Calculated properties

restructured surface of fluorine-containing amorphous HfO$_{2}$ following uptake of 6.7 HF per nm², surface area of 1.20 nm² per cell by RPBE//r2SCAN+rVV10 (remark: a rebuilt layer, which a real surface needn't reach; one patch of a glass that a learned potential made) => shift of the vacuum level from the unmodified surface (against the potential deep in the slab) -0.54 eV